DFT results

Task: estimate the r2SCAN result for Hf2VCr2N5 (R3m) (remark: doubtful: the cells may differ in a second way, such as a distortion that only some of them made, so their differences needn't come from the stated change).
Answer: magnetic moment 0.20 μB per atom

Q: What does rMS-RPBEl give for TiNbMo6 (P4/mmm) (under +1.5% shear between [110] and [001])?
A: The DOS near E_F (about ±0.2 eV) is 0.599 states/eV per atom.